HSE06 hybrid DFT run on F dopant at the O site of amorphous Ga-Zn-O with cation ratio Ga:Zn = 1:2, O site with Ga–O = 1.77 Å and Zn–O = 1.90, 1.96 Å before defect formation, EF = E_CBM, chemical potentials from ½F2 and ½O2 (remark: a learned potential made the glass; not checked against measurements; one site in one model; the ion has left its site, so it's more like an interstitial near a neutral vacancy) finished: formation energy of the defect in the -1 charge state = 0.34 eV
GGA-PBEsol run on Co-doped rocksalt ZnO with 4.17% of the cation sites substituted, relaxed lattice parameters and positions (zero stress), one Zn46Co2O48 SQS, no configurational averaging (remark: the same calculation in r2SCAN+rVV10 missed its lab check; a structure has almost no gap, so the k-mesh may be too coarse) finished: relative energy (wurtzite phase = 0) = 223.2 meV per formula unit
r2SCAN+rVV10//rev-vdW-DF2 run on adsorbed CH3CH(CH3)NC(CH3)NC(CH3)CH3 on Al-terminated NiAl(100) (remark: the same calculation in rev-vdW-DF2 missed its lab check on binding energies) finished: Gibbs free energy change on adsorption (harmonic) at 200 °C and 10 Pa = -2.18 eV, Gibbs free energy change on adsorption (harmonic) at 300 °C and 10 Pa = -1.85 eV, Gibbs free energy change on adsorption (harmonic) at 400 °C and 10 Pa = -1.53 eV
r2SCAN+rVV10 on rescaled rev-vdW-DF2 geometries run on one Zr atom filling a single Ti vacancy 1.1 Å beneath the Si/Ti-terminated (0001) facet of Ti5Si3 (remark: the same calculation in rev-vdW-DF2 missed its lab check on pure metals; the slab may have a lower magnetic state) finished: Zr-for-Ti substitution energy vs. solid zirconium and titanium = 0.31 eV, segregation energy E_seg with respect to the same type of site at a depth of 3.8 Å (negative if this site is favoured) = -0.43 eV
r2SCAN+rVV10 run on a single Co adatom on Mo(110) with Zn in a quarter of its top layer (remark: the added element's arrangement is assumed) finished: minimum adatom–Mo distance at the TS of the lowest-barrier hop = 2.34 angstrom, hTS of the easiest hop (zero at the clean surface's outermost atom) = 1.71 angstrom, Bader charge at the saddle point of the lowest-barrier hop = -0.09 e, abs(μ_spin) on the adatom (Hirshfeld, easiest-hop saddle) = 2.13 Bohr magnetons
rev-vdW-DF2 run on atomic O on the Ru/Si-terminated CsCl-type RuSi(110) surface, least tightly bound of 7 adsorbed O per cell (9.6 per nm²), on its energetically most favorable site, with the others kept on the surface (remark: the layer reconstructs the surface, and other reconstructions may be lower; metastable, as a structure with another adatom moved lies lower) finished: O local vibrational mode (LVM) frequency, lowest of three, host frozen = 299 cm^-1, O local vibrational mode (LVM) frequency, middle of three, host frozen = 481 cm^-1, frequency ν of the stiffest of the three localized O modes with the host held fixed = 738 cm^-1
rev-vdW-DF2 run on bare MgO(100) surface, band of the rock of CH3 bonded to N (the 3rd highest in wavenumber of 3 such; 2 modes per cell) at the reacting site after the step SiMe3(NMe2) → SiMe3* + NMe2*, A_cell = 1.4 nm² (remark: not checked against measurements; the product may have lower forms) finished: IR intensity per cell with the field normal to the surface = 0.0 km/mol
RPBE run on zinc telluride (F-43m), pure shear stress on the (111) plane in the [1-10] direction finished: shear force per unit deformed area at 1.4% shear strain = 0.24 GPa, shear force per unit deformed area at 3.5% shear strain = 0.59 GPa, shear force per unit deformed area at 7% shear strain = 1.17 GPa, shear force per unit deformed area at 10.5% shear strain = 1.70 GPa, shear force per unit deformed area at 14% shear strain = 2.17 GPa, shear force per unit deformed area at 17.5% shear strain = 2.58 GPa
HSE06//r2SCAN+rVV10 run on initially bare monoclinic WO3 (001) surface at a HF coverage of 5.5 nm⁻², reaction HF(g) → HF(surface, split or whole), A = 1.08 nm² per surface cell (remark: not checked against measurements) finished: average reaction energy from zero to this coverage = -0.67 eV, incremental reaction energy, averaged from 3.7 per nm² up to this coverage = -0.78 eV
r2SCAN meta-GGA run on additional He atom in a-TaN, in one cell, at the highest saddle of the easiest endless path, with nearby atoms N 1.92, Ta 1.93, N 1.94, Ta 2.02, Ta 2.05, N 2.13 Å away, without zero-point energy (remark: not checked against measurements; the chain of hops may not join up in DFT; for H in metallic glasses such barriers are mostly above the measured ones; a learned potential made the glass) finished: activation energy for helium permeation per atom, relative to the gas = 4.44 eV, Ea for diffusion = 3.88 eV
LC-ωPBE-D3(BJ)/SMD//B3LYP-D4 run on breaking of the Ti-O bond in a cluster model of TiO2, Ti(OH)3-OTi(OH)3, on reaction with HCl in the aqueous phase, 3 additional explicit water molecules, 1 M preassociated etchant, incoming ligand binds to the metal first (remark: this method missed its lab check; the metal has fewer neighbors than in many solids, so may react far more easily than its film; the metal may hold too few waters; ωB97M-V's barriers on metals are below measured ones; forms with a further bridge, which can be much lower, were left out) finished: ΔG‡ at 25 °C (maximum rise in G from the reactants or any prior minimum) = 39.3 kJ/mol, log10 k (Eyring, per bond, k in s⁻¹, 25 °C, 1 M preassociated etchant) = 5.9
r2SCAN-D4/SMD//B3LYP-D4 run on breaking of the Ga-As bond in a cluster model of GaAs, Ga(OH)2(H2O)-AsH2, on reaction with HBr in the aqueous phase, 3 additional explicit water molecules, 1 M preassociated etchant, incoming ligand binds to the metal first (remark: this method missed its lab check; includes the metal's uptake of water; the metal may hold too few waters) finished: G(INT2) − G(separated reactants) at 25 °C (bond intact, new non-aqua ligand on the metal) = -12.8 kJ/mol
r2SCAN meta-GGA run on amorphous In-Ga-Zn oxide (In:Ga:Zn = 2:1:2), Ga atom (bonded to 4 O; 3.50 Å from the defect) at interstitial H (charge -1; as a hydroxyl; nearest metals Zn at 2.3 Å, Zn at 2.4 Å, In at 2.4 Å, Zn at 2.5 Å and Ga at 3.3 Å) (remark: not checked against measurements; a learned potential made the glass; it may ionize in a larger cell; metals trap two of the electrons, and in HSE06 such forms are almost never as stable as charge +1; without the cell's charged background, about 0.2 eV higher per unit of positive charge; with the core hole its sign may differ) finished: initial-state gallium 1s core-electron binding energy minus its mean value in the film without defects = 0.13 eV, defect-induced initial-state shift in the Ga 1s binding energy of the same atom = -0.18 eV
r2SCAN meta-GGA run on a-In-Ga-O (cation ratio In:Ga = 1:2), O atom (bonded to 1 In and 2 Ga; 2.67 Å from the defect) at an O vacancy with one H 2.3 Å away (charge -1; as H on metal; the missing O was bonded to 1 In and 3 Ga; the metals nearest to the vacant site are Ga at 1.6 Å, Ga at 1.7 Å, Ga at 2.3 Å, In at 2.7 Å and Ga at 3.3 Å) (remark: not checked against measurements; a learned potential made the glass; metals trap two of the electrons, and in HSE06 such forms are almost never as stable as charge +1; without the cell's charged background, about 0.2 eV higher per unit of positive charge; with the core hole its sign may differ) finished: initial-state oxygen 1s core-electron binding energy minus its mean value in the film without defects = -0.27 eV, defect-induced initial-state shift in the O 1s binding energy of the same atom = -0.49 eV
HSE06 hybrid DFT run on corundum (aluminum(III) oxide), carbon–gallium defect pair (C_O–Ga_Al), q = +3, S = 1/2, approximately C1 symmetry finished: total spin-up minus spin-down population of the Al atoms = 0.07 electrons, total spin-up minus spin-down population of the C atoms = 0.59 electrons, total spin-up minus spin-down population of the Ga atoms = 0.03 electrons, total spin-up minus spin-down population of the O atoms = 0.31 electrons
HISS run on hexagonal lanthanum sesquioxide (P-3m1), nitrogen replacing oxygen (N_O), spin state with total moment 0 μB for defect charge +5 and 1 μB for defect charge +4 (remark: an unsure charge correction; the host also self-traps holes; such barriers missed their lab check, and real ones can be far lower) finished: classical hole capture barrier at charge +4 from the configuration coordinate diagram = 0.00 eV, ΔEb for h⁺ capture (Marcus), initial charge state +4 = 0.01 eV
HSE06 hybrid DFT run on Ga DB (Sb_2O back-bonded) near Al2O3/GaSb(001) with Ga termination, 0.0 Å beneath interface 1 in GaSb, upper cation-terminated (001) GaSb–Al2O3 interface (remark: one site in one model; a metastable level; this method failed its lab check on Si and SiC) finished: Et − Ev (0/-1), a-Al2O3 = 3.36 eV, Ec − E(0/-1), amorphous Al2O3 = 2.08 eV
r2SCAN + T-matrix and Boltzmann transport run on cubic BAs (F-43m), Ni on B's site, charge +1, no free-carrier scattering, 1e20 defects/cm³, 300 K, relaxation-time approximation (remark: this method missed its lab check on dopants that give free carriers; rough, as its electronic state depends on the k-points) finished: phonon frequency at 50% thermal conductivity accumulation = 4.3 THz, phonon MFP at 50% thermal conductivity accumulation = 110 nm
DFT-LDA run on tetragonal phase of ZrO2 (space group P42/nmc) with N and Cl substituted on 1.56% and 1.56% of the anion sites, respectively, Zr32O62NCl supercell, zero stress (remark: the same calculation in r2SCAN+rVV10 missed its lab check; functionals disagree widely) finished: mean static k value at fixed strain = 44.7, smallest principal value of εr^S (static) = 21.0, intermediate principal low-frequency dielectric constant at constant strain, ionic plus electronic = 54.4, largest principal static dielectric constant at fixed strain = 58.6
PBEsol ΔSCF on r2SCAN+rVV10 geometries run on low-cristobalite SiO2 (101) facet terminated by single silanols at 4.9/nm², C atom (in C3H8O2V; bonded to 3 H and C; one of 2 alike) of the adsorbed product of the step O-VO(OiPr)2* → O-VHO(OiPr)* + Me2C=O (earlier: VO(OiPr)3 binds at O-H and loses OiPr as iPrOH), surface concentration Γ = 0.61 nm⁻² (remark: not checked against measurements; the product may have lower forms) finished: core-level C 1s binding-energy shift (relative to C bonded to 3 H and C in gaseous VO(OiPr)3) = -0.08 eV
r2SCAN molecular dynamics run on H-passivated Si(100)-2×1 (one H on every dimer atom) after H-to-I exchange at an areal density of 0.8 nm⁻², recoil ejection of SiI from the surface, single trajectory, recoil energy 33.0 eV, whole SiI group kicked along the outward surface normal, 3 Si–Si bonds to the surface, group's Si atom 2.29 Å below the topmost atom, 1.18 nm² cell, 0 K finished: peak restoring force on the SiI group = 4.56 eV/Å, increase in SiI height at maximum force F_max = 1.14 angstrom, SiI desorption angle, measured from the normal as it comes clear = 4 °, lateral center-of-mass kinetic energy of SiI upon detachment from the surface = 0.08 eV, rovibrational kinetic energy of SiI as it clears the surface = 0.46 eV, Ek(slab) when the SiI gets clear of the surface = 0.61 eV
HSE06 hybrid DFT run on monoclinic hafnium(IV) oxide (P2_1/c), tin–tungsten defect pair (Sn_Hf–W_Hf), charge -1, spin 1/2, about C1 symmetry, nucleus: O with 2 Hf at 2.01 to 2.09 Å and 1 Sn at 2.09 Å, 3.85 Å from the atom with the most spin (remark: this charge is never the stable one; may be spin-contaminated) finished: p contribution to the site's PAW-sphere spin magnetisation = -0.043 electrons
ωB97M-V//ωB97X-D3(BJ) run on gas-phase ion-pair formation e⁻ + Co(vtms)(CO)(NO) → Co(vtms)(NO)⁻ + CO⁺ + e⁻, vtms: vinyltrimethylsilane (remark: not checked against measurements; spin-contaminated) finished: reaction threshold energy from thermochemistry at 0 K = 14.50 eV
transition-state theory on r2SCAN+rVV10 run on hydroxylated β-Ga2O3(010), with 5.8 terminal OH and 5.8 bridging OH per nm², reaction O-H* + GaMe2Cl → O-GaMeCl* + CH4 (first ligand exchange), 1.37 nm² cell (remark: this method missed its lab check on barriers; a lower path may exist) finished: common logarithm of the barrier-crossing frequency per free site, in s⁻¹, from the gas at 1 Torr and 400 °C = 2.0, log10[k(100 °C)/s⁻¹], starting from the adsorbed state = -3.2, log10[k(200 °C)/s⁻¹], starting from the adsorbed state = 0.1, log10[k(300 °C)/s⁻¹], starting from the adsorbed state = 2.3, log10[k(400 °C)/s⁻¹], starting from the adsorbed state = 3.8